PBE0-D3(BJ)//ωB97X-D3(BJ) gives the gas-phase electron-impact dissociative ionization e + C2F5Cl → CF3CFCl⁺ + F + 2e (parent molecule: chloropentafluoroethane) a thermochemical onset at 0 K of 13.78 eV. ωB97M-V//ωB97X-D3(BJ) predicts that the gas-phase dissociative ionization e⁻ + SnMe3Ph → SnMe3⁺ + Ph + 2 e⁻ (remark: not checked against measurements) has a thermochemical onset at 0 K of 9.74 eV. CCSD(T)//ωB97X-D3(BJ) gives the gas-phase ion-pair formation e⁻ + GaMe2(nPr) → GaMe2⁺ + nPr⁻ + e⁻ (remark: not checked against measurements) a thermochemical onset at 0 K of 9.11 eV. B2GP-PLYP-D3(BJ)//ωB97X-D3(BJ) gives electron-impact ion-pair formation from gas-phase MoHF2 giving MoHF⁺ and F⁻ (remark: not checked against measurements) a thermochemical onset at 0 K of 10.53 eV. PBE0-D3(BJ)//ωB97X-D3(BJ) gives the gas-phase dissociative ionization e⁻ + HfI(NMe2) → HfI + NMe2⁺ + 2 e⁻ (remark: not checked against measurements; a ground state's spin is unsure; the ion is taken intact, though it has a lower isomer) a thermochemical onset at 0 K of 12.82 eV. ωB97M-V//ωB97X-D3(BJ) gives electron-impact ion-pair formation from gas-phase MoOBr4 giving MoBr4⁺ and O⁻ (remark: not checked against measurements) a thermochemical onset at 0 K of 11.40 eV. CCSD(T)//ωB97X-D3(BJ) gives the gas-phase dissociative ionization e⁻ + ScH(vinyl)2 → ScH(vinyl) + C2H3⁺ + 2 e⁻ (remark: not checked against measurements) a thermochemical onset at 0 K of 12.34 eV. B2GP-PLYP-D3(BJ)//ωB97X-D3(BJ) predicts that the gas-phase dissociative ionization e⁻ + ZrCl4(OH2) → ZrCl3(OH2) + Cl⁺ + 2 e⁻ (remark: not checked against measurements) has a thermochemical onset at 0 K of 17.70 eV. ωB97M-V//ωB97X-D3(BJ) gives the gas-phase DEA reaction AlCl2 + e⁻ → AlCl⁻ + Cl (remark: not checked against measurements) a thermochemical onset at 0 K of 2.83 eV. CCSD(T)//ωB97X-D3(BJ) gives the gas-phase ion-pair formation e⁻ + aniline → C6H6N⁺ (SMILES [NH]c1ccccc1) + H⁻ + e⁻ (remark: not checked against measurements) a thermochemical onset at 0 K of 11.12 eV. CCSD(T)//ωB97X-D3(BJ) gives electron-impact ion-pair formation from gas-phase ZrF3(NH2) giving ZrF2(NH2)⁺ and F⁻ (remark: not checked against measurements) a thermochemical onset at 0 K of 10.45 eV. CCSD(T)//ωB97X-D3(BJ) gives the gas-phase dissociative ionization e⁻ + SiMe(CF3) → Si(CF3) + CH3⁺ + 2 e⁻ (remark: not checked against measurements) a thermochemical onset at 0 K of 13.07 eV.